CaLaRh₄Ge₄ (space group P4/mmm)
functional: MACE-MPA-0 (machine-learned potential)
ΔHf: -0.87 eV atom⁻¹